{"formula": "monoclinic ordered Cd₀.₅Zn₀.₅Cl₂", "sg": "#12", "xc": "PBEsol+D3(BJ)", "average volume per atom [Å^3/atom]": 21.8}